Computed values

w-GaN, (0001) thin film under +1% biaxial strain | DFT (LDA) (remark: not checked against measurements) | a 3.184 angstrom | c-axis lattice parameter 5.116 angstrom
unimolecular decomposition C2F5COF⁻ → F⁻ + CF3CF2CO in vacuum, parent molecule: pentafluoropropionyl fluoride | ωB97M-V//ωB97X-D3(BJ) (remark: not checked against measurements) | dissociation energy at 0 K 2.39 eV
a single Ir adatom on Cu(111) | r2SCAN+rVV10 (remark: this method missed its lab check on metal adatoms) | Ead, free-atom reference (negative for exothermic adsorption) -4.190 eV
e + Si(O)H(OH) → H + SiO(OH)+ + 2e (dissociative ionization, gas phase) | ωB97M-V//ωB97X-D3(BJ) (remark: not checked against measurements) | 0 K thermochemical threshold energy 12.85 eV
β-silicon nitride, Ge–O defect pair (Ge_Si–O_i), defect charge -1, electron spin 1/2, point symmetry ~C1 | DD-PBE0 on HSE06 geometries (remark: this charge is never the stable one) | net unpaired spin on all germanium atoms combined 0.00 electrons | net unpaired spin on all nitrogen atoms combined 0.26 electrons | net unpaired spin on all oxygen atoms combined 0.75 electrons | net unpaired spin on all silicon atoms combined -0.01 electrons
ReCoB in Pnma, r2SCAN structure, axes b < a < c | DFT-PBEsol | ballistic-limit conductance per cross-sectional area, current crossing the (001) plane 0.495 ×10¹⁵ S/m² | ballistic-limit conductance per cross-sectional area, current crossing the (100) plane 0.409 ×10¹⁵ S/m² | ballistic-limit conductance per cross-sectional area, current crossing the (010) plane 0.766 ×10¹⁵ S/m² | ballistic-limit conductance per cross-sectional area, current crossing the (110) plane 0.695 ×10¹⁵ S/m² | ballistic-limit conductance per cross-sectional area, current crossing the (101) plane 0.448 ×10¹⁵ S/m² | ballistic-limit conductance per cross-sectional area, current crossing the (011) plane 0.714 ×10¹⁵ S/m²
wz-AlN with a cation-site La concentration of 25%, stress-free, Al36La12N48 SQS supercell, one configuration | hybrid DFT (HSE06) (remark: the same calculation in r2SCAN+rVV10 missed its lab check) | ε∞ perpendicular to c 5.26 | ε∞,∥ 5.31
As dangling bond (backed by one Al, one Ga and one In) with added F near the interface of Al2O3 on As-terminated In0.5Ga0.5As(001), interface 1 (Al2O3 on the upper As-terminated In0.5Ga0.5As(001) face), 1.1 Å into the In0.5Ga0.5As | DFT (r2SCAN) (remark: one site in one model; shallow levels aren't counted; a lower structure may be missing; the passivant doesn't stay bonded at the defect; the defect moves or rebonds away from this site) | stable charge state across the In0.5Ga0.5As band gap 0.00 e